DFT results

* triclinic NaSrSbSe3 (P1, No. 1): HISS HISS-predicted energy gap 2.42 eV, calculated E_g^dir − E_g (HISS) 0.05 eV